According to LAK on r2SCAN geometries, a Ga atom (bonded to 4 O; to 5 O without the defect; 2.75 Å from the defect) at interstitial H (charge +1; as a hydroxyl; nearest metals Zn at 2.2 Å, Ga at 2.4 Å, In at 2.7 Å, Ga at 2.8 Å and In at 2.9 Å) in InGaZnO$_4$ in the amorphous phase (remark: such values missed their lab check; a learned potential made the glass) has a ⁷¹Ga quadrupole coupling constant (C_Q) of -21.7 MHz.

According to r2SCAN with semicore states, a Ga atom (bonded to 4 O at 1.81 to 1.88 Å) (the higher in coupling of 2 such) in In-Ga-Zn oxide (amorphous, 1:3:2 metal atomic ratio) (quenched sample no. 7, free of defects) (remark: such values missed their lab check; a learned potential made the glass) has a ⁷¹Ga quadrupole coupling constant (C_Q) of -11.8 MHz.

At the r²SCAN level, a Ga atom (bonded to 4 O; 3.12 Å from the defect) at an O vacancy holding one H (charge +1; as H on metal; the missing O was bonded to 3 Ga; nearest metals Ga at 1.7 Å, Ga at 2.0 Å, Ga at 2.0 Å, Ga at 2.9 Å and Ga at 3.1 Å) in Ga$_2$O$_3$ in the amorphous phase (remark: such values missed their lab check; a learned potential made the glass) shows a ⁷¹Ga quadrupole coupling constant (C_Q) of 22.0 MHz and a η$_Q$ of 0.49.

According to r²SCAN, a Ga atom (bonded to 4 O; 3.78 Å from the defect) at an O vacancy holding one H (charge -1; as H on metal; the missing O was bonded to 2 Ga and 2 Zn; nearest metals Ga at 1.5 Å, Ga at 1.6 Å, Zn at 1.9 Å, Zn at 2.4 Å and Zn at 2.9 Å) in a-GaZnO (Ga:Zn = 1:1) (remark: such values missed their lab check; a learned potential made the glass; metals trap two of the electrons, and in HSE06 such forms are almost never as stable as charge +1) has a ⁷¹Ga quadrupole coupling constant (C_Q) of -15.4 MHz and a η$_Q$ of 0.78.

At the r²SCAN level, a Ga atom (bonded to 5 O; 3.97 Å from the defect) at interstitial H (charge -1; as a hydroxyl; nearest metals Zn at 2.1 Å, In at 2.4 Å, Zn at 2.5 Å, Zn at 2.6 Å and Zn at 2.9 Å) in amorphous In-Ga-Zn oxide (In:Ga:Zn = 5:1:6) (remark: such values missed their lab check; a learned potential made the glass; the structure isn't a minimum in HSE06; it may ionize in a larger cell; metals trap two of the electrons, and in HSE06 such forms are almost never as stable as charge +1; includes a lasting rearrangement of the glass) shows a ⁷¹Ga quadrupole coupling constant (C_Q) of 10.0 MHz and a η$_Q$ of 0.25.

At the r²SCAN level, a Ga atom (neighbours O at 1.82, 1.87, 1.88 and 2.26 Å; H at 1.79 Å; nearest metal Zn at 2.90 Å; 1.76 Å from the defect) at an O vacancy holding one H (charge +1; as H on metal; the missing O was bonded to 3 Ga; nearest metals Ga at 1.8 Å, Ga at 2.0 Å, Ga at 2.3 Å, Zn at 3.2 Å and Ga at 3.3 Å) in a-GaZnO (Ga:Zn = 2:1) (remark: such values missed their lab check; a learned potential made the glass; the sign means little, as η is near 1) shows a ⁷¹Ga quadrupole coupling constant (C_Q) of -17.1 MHz and a η$_Q$ of 0.99.

According to LAK on r2SCAN geometries, a Ga atom (bonded to 4 O; 2.48 Å from the defect) at interstitial H (charge +1; as a hydroxyl; nearest metals Ga at 2.5 Å, Zn at 2.6 Å, Ga at 2.8 Å, Ga at 3.4 Å and Zn at 3.5 Å) in a-GaZnO (Ga:Zn = 5:1) (remark: such values missed their lab check; a learned potential made the glass; includes a lasting rearrangement of the glass) has a ⁷¹Ga quadrupole coupling constant (C_Q) of -16.5 MHz.

At the LAK on r2SCAN geometries level, a Ga atom (bonded to 4 O; 3.91 Å from the defect) at interstitial H (charge -1; as a hydroxyl; nearest metals Zn at 2.4 Å, Zn at 2.6 Å, Zn at 2.6 Å, Ga at 2.7 Å and In at 2.7 Å) in In-Ga-Zn oxide (amorphous, 1:1:4 metal atomic ratio) (remark: such values missed their lab check; a learned potential made the glass; the structure isn't a minimum in HSE06; it may ionize in a larger cell; metals trap two of the electrons, and in HSE06 such forms are almost never as stable as charge +1; the sign means little, as η is near 1) shows a ⁷¹Ga quadrupole coupling constant (C_Q) of 10.1 MHz.

According to LAK on r2SCAN geometries, a Ga atom (bonded to 5 O at 1.90 to 2.06 Å) in a-InGaO (In:Ga = 1:5) (quenched sample no. 2, free of defects) (remark: such values missed their lab check; a learned potential made the glass; the sign means little, as η is near 1) has a ⁷¹Ga quadrupole coupling constant (C_Q) of 15.8 MHz.

At the HSE06 on r2SCAN geometries level, a Ga atom (bonded to 4 O at 1.81 to 1.87 Å) in In-Ga-Zn oxide (amorphous, 10:1:1 metal atomic ratio) (quenched sample no. 4, free of defects) (remark: such values missed their lab check; a learned potential made the glass) shows a ⁷¹Ga quadrupole coupling constant (C_Q) of 8.6 MHz.

At the LAK on r2SCAN geometries level, a Ga atom (bonded to 4 O at 1.80 to 1.87 Å) (the lower in coupling of 2 such) in a-GaZnO (Ga:Zn = 1:5) (quenched sample no. 1, free of defects) (remark: such values missed their lab check; a learned potential made the glass) shows a ⁷¹Ga quadrupole coupling constant (C_Q) of 11.6 MHz.

According to LAK on r2SCAN geometries, a Ga atom (bonded to 4 O; 2.83 Å from the defect) at an O vacancy holding one H (charge +1; as H on metal; the missing O was bonded to 1 In, 1 Ga and 1 Zn; nearest metals Ga at 1.8 Å, In at 2.1 Å, Zn at 2.5 Å, Ga at 2.8 Å and Zn at 3.4 Å) in In-Ga-Zn oxide (amorphous, 1:2:1 metal atomic ratio) (remark: such values missed their lab check; a learned potential made the glass) has a ⁷¹Ga quadrupole coupling constant (C_Q) of 20.6 MHz.

According to LAK on r2SCAN geometries, a Ga atom (bonded to 4 O at 1.81 to 1.88 Å) (the lower in coupling of 2 such) in amorphous Ga-Zn oxide (Ga:Zn = 1:2) (defect-free, quenched sample 1) (remark: such values missed their lab check; a learned potential made the glass) has a ⁷¹Ga quadrupole coupling constant (C_Q) of 11.2 MHz.

According to r²SCAN, a Ga atom (bonded to 4 O; 2.91 Å from the defect) at interstitial H (charge -1; as a hydroxyl; nearest metals Ga at 2.3 Å, In at 2.5 Å, In at 2.5 Å, In at 2.8 Å and Ga at 2.9 Å) in amorphous In-Ga-Zn oxide (In:Ga:Zn = 3:1:1) (remark: such values missed their lab check; a learned potential made the glass; it may ionize in a larger cell; metals trap two of the electrons, and in HSE06 such forms are almost never as stable as charge +1; includes a lasting rearrangement of the glass; the sign means little, as η is near 1) has a ⁷¹Ga quadrupole coupling constant (C_Q) of -15.3 MHz and a η$_Q$ of 0.97.

At the LAK on r2SCAN geometries level, a Ga atom (bonded to 4 O; 3.86 Å from the defect) at interstitial H (charge -1; as H on metal; nearest metals In at 1.8 Å, Zn at 2.0 Å, In at 2.8 Å, In at 2.9 Å and Ga at 2.9 Å) in amorphous In-Ga-Zn oxide (In:Ga:Zn = 2:1:1) (remark: such values missed their lab check; a learned potential made the glass; usually not the lowest form at this charge) shows a ⁷¹Ga quadrupole coupling constant (C_Q) of 11.3 MHz.

According to HSE06 on r2SCAN geometries, a Ga atom (with a share of the trapped electrons; neighbours O at 1.88, 1.90 and 1.91 Å; nearest metal Zn at 2.68 Å; 1.43 Å from the defect) at an O vacancy (charge 0; the missing O was bonded to 1 Ga and 3 Zn; nearest metals Ga at 1.4 Å, Zn at 1.7 Å, Zn at 2.0 Å, Zn at 2.2 Å and In at 2.9 Å) in In-Ga-Zn oxide (amorphous, 1:1:2 metal atomic ratio) (remark: such values missed their lab check; a learned potential made the glass) has a ⁷¹Ga quadrupole coupling constant (C_Q) of 11.6 MHz and a η$_Q$ of 0.17.

According to r²SCAN, a Ga atom (bonded to 4 O; 3.93 Å from the defect) at an O vacancy holding one H (charge -1; as H on metal; the missing O was bonded to 2 In and 2 Ga; nearest metals Ga at 2.0 Å, In at 2.1 Å, In at 2.2 Å, Ga at 2.2 Å and In at 3.5 Å) in In-Ga-Zn oxide (amorphous, 3:2:1 metal atomic ratio) (remark: such values missed their lab check; a learned potential made the glass; metals trap two of the electrons, and in HSE06 such forms are almost never as stable as charge +1) has a ⁷¹Ga quadrupole coupling constant (C_Q) of 10.9 MHz and a η$_Q$ of 0.60.

According to r²SCAN, a Ga atom (bonded to 4 O; 2.88 Å from the defect) at interstitial H (charge +1; as a hydroxyl; nearest metals Zn at 2.3 Å, Ga at 2.4 Å, Zn at 2.7 Å, In at 2.8 Å and Ga at 2.9 Å) in amorphous In-Ga-Zn oxide (In:Ga:Zn = 3:1:2) (remark: such values missed their lab check; a learned potential made the glass; the sign means little, as η is near 1) has a ⁷¹Ga quadrupole coupling constant (C_Q) of 12.1 MHz and a η$_Q$ of 0.96.

According to HSE06 on r2SCAN geometries, a Ga atom (bonded to 4 O; 3.84 Å from the defect) at an O vacancy holding one H (charge -1; as H on metal; the missing O was bonded to 2 In, 1 Ga and 1 Zn; nearest metals In at 1.5 Å, In at 1.8 Å, In at 2.6 Å, In at 2.8 Å and Ga at 3.4 Å) in amorphous In-Ga-Zn oxide (In:Ga:Zn = 2:3:1) (remark: such values missed their lab check; a learned potential made the glass; metals trap two of the electrons, and in HSE06 such forms are almost never as stable as charge +1) has a ⁷¹Ga quadrupole coupling constant (C_Q) of 20.0 MHz.

At the HSE06 on r2SCAN geometries level, a Ga atom (bonded to 4 O; to 5 O without the defect; 2.85 Å from the defect) at an O vacancy (charge 0; the missing O was bonded to 2 In and 1 Ga; nearest metals In at 1.6 Å, In at 1.8 Å, Ga at 2.8 Å, In at 3.2 Å and In at 3.9 Å) in amorphous In-Ga-Zn oxide (In:Ga:Zn = 4:1:1) (remark: such values missed their lab check; a learned potential made the glass; includes a lasting rearrangement of the glass) shows a ⁷¹Ga quadrupole coupling constant (C_Q) of 27.1 MHz.

According to r2SCAN with semicore states, a Ga atom (bonded to 4 O at 1.82 to 1.89 Å) (the lower in coupling of 2 such) in amorphous In-Ga-Zn oxide (In:Ga:Zn = 2:2:1) (defect-free, quenched sample 4) (remark: such values missed their lab check; a learned potential made the glass) has a ⁷¹Ga quadrupole coupling constant (C_Q) of 10.8 MHz.

According to LAK on r2SCAN geometries, a Ga atom (bonded to 4 O; 2.82 Å from the defect) at an O vacancy holding two H (charge +2; as one H on metal and a hydroxyl; the missing O was bonded to 2 In and 2 Ga; nearest metals Ga at 1.8 Å, Ga at 2.2 Å, In at 2.4 Å, In at 2.5 Å and Zn at 3.5 Å) in In-Ga-Zn oxide (amorphous, 4:2:3 metal atomic ratio) (remark: such values missed their lab check; a learned potential made the glass; the sign means little, as η is near 1) has a ⁷¹Ga quadrupole coupling constant (C_Q) of 8.2 MHz.

At the LAK on r2SCAN geometries level, a Ga atom (bonded to 4 O at 1.83 to 1.86 Å) in In-Ga-Zn oxide (amorphous, 5:1:3 metal atomic ratio) (quenched sample no. 2, free of defects) (remark: such values missed their lab check; a learned potential made the glass) shows a ⁷¹Ga quadrupole coupling constant (C_Q) of 10.6 MHz.

At the HSE06 on r2SCAN geometries level, a Ga atom (bonded to 4 O; to 5 O without the defect; 2.57 Å from the defect) at an O vacancy holding two H (charge +2; as one H on metal and a hydroxyl; the missing O was bonded to 1 In and 2 Ga; nearest metals In at 2.0 Å, Ga at 2.2 Å, Ga at 2.2 Å, Ga at 3.2 Å and In at 3.3 Å) in a-InGaO (In:Ga = 1:1) (remark: such values missed their lab check; a learned potential made the glass; the structure isn't a minimum in HSE06) shows a ⁷¹Ga quadrupole coupling constant (C_Q) of 28.5 MHz.